* Sr2Pt4InSn3 (P-4m2): DFT (r2SCAN) PDOS(EF) of strontium 4d orbitals per eV per atom of Sr 0.49, PDOS(EF) of platinum 5d orbitals per eV per atom of Pt 0.31, PDOS(EF) of indium 5s orbitals per eV per atom of In 0.050, PDOS(EF) of indium 5p orbitals per eV per atom of In 0.54, PDOS(EF) of tin 5s orbitals per eV per atom of Sn 0.057, PDOS(EF) of tin 5p orbitals per eV per atom of Sn 0.53